First-principles data

According to r2SCAN with HSE06 band edges, La on Sr's site in Sr2ZnWO6 (space group P21/c) (remark: further charges may be stable; The perfect crystal gains by a distortion that a defect or a carrier set off in another calculation, so it is probably unstable at 0 K, and these numbers are for the undistorted form) has a donor level (+1/0) above Ev of 3.72 eV and a donor level (+1/0) below Ec of 0.86 eV.

At the r²SCAN level, Ga on Hf's site next to Mg on Hf's site in HfZrO4 (space group Pc) (an ordered alloy) (remark: the host may rearrange around Ga_Hf–Mg_Hf(+1); the host may rearrange around Ga_Hf–Mg_Hf(0)) shows a donor level (+1/0) above Ev of -0.05 eV.

According to HSE, a native silver interstitial in rhombohedral AgInS₂ (silver indium disulfide) (space group #166) has a donor level (+1/0) above Ev of 0.90 eV and a donor level (+1/0) below Ec of 0.01 eV.

According to DD-RSH-CAM, nitrogen at the tellurium position in tetragonal Cu₂BeSiTe₄ (space group #121) has an acceptor level (0/-1) above Ev of 0.04 eV and an acceptor level (0/-1) below Ec of 0.91 eV.

At the r²SCAN level, La on Hf's site next to Zr on Hf's site in monoclinic HfO2 (space group P21/c) shows an acceptor level (0/-1) above Ev of 0.15 eV.

At the r2SCAN+rVV10 with HSE06 band edges level, nitrogen at the oxygen position in monoclinic S₂I₂O₁₁ (iodyl disulfate) (space group #14) (on the 4e position, fractional coordinates 0.25, 0.22, 0.81) shows a donor level (+1/0) above Ev of 0.75 eV, a donor level (+1/0) below Ec of 3.58 eV, an acceptor level (0/-1) above Ev of 2.03 eV and an acceptor level (0/-1) below Ec of 2.30 eV.

According to r2SCAN with HSE06 band edges, the hydrogen interstitial in trigonal Mg₂SiO₄ (dimagnesium silicate) (space group #164) has a transition level (+1/-1) above Ev of 4.74 eV and a transition level (+1/-1) below Ec of 1.93 eV.

At the r2SCAN+rVV10 with HSE06 band edges level, I vacancy in Cs2TeI6 (space group Fm-3m) shows a donor level (+1/0) above Ev of 0.86 eV, a donor level (+1/0) below Ec of 0.92 eV, an acceptor level (0/-1) above Ev of 1.54 eV and an acceptor level (0/-1) below Ec of 0.23 eV.